DFT results

Q: What does GGA-PBEsol give for the (100) Y₃AsS₂ surface (No. 71) (film thickness 3.9 Å)?
A: The surface energy σ is 1.23 J/m².

Task: estimate the GGA-PBEsol result for Ga4AlAsSb4 (Cm).
Answer: lowest zone-centre optic mode frequency (negative when imaginary) 49.32 1/cm